C12H14FeN2O2S2 [P-1], 57Fe Mössbauer spectrum / r2SCAN+rVV10 / Fe isomer shift relative to α-Fe: -0.11 mm/s / quadrupole splitting ΔEQ of Fe: 0.73 mm/s / main component Vzz of the EFG tensor at Fe: 4.32 ×10²¹ V/m² / asymmetry parameter η of the Fe EFG tensor: 0.24
RuMg3Sc4 [P4/mmm] / r2SCAN / second-order elastic constant C11: 140 GPa / second-order elastic constant C12: 19.3 GPa / second-order elastic constant C13: 47.7 GPa / second-order elastic constant C33: 67.1 GPa / second-order elastic constant C44: 55.9 GPa / second-order elastic constant C66: 21.9 GPa
Ho(CO3)(OH) [P212121] / r2SCAN shifted to the HSE06 gap / refractive index n along [100] at λ = 589 nm: 1.77 / refractive index for 589 nm light polarised parallel to the b-axis: 1.71 / refractive index at 589 nm for light polarized along c: 1.76
MgPd6In [P-6m2] / r2SCAN / formation energy per atom: -0.5 eV/atom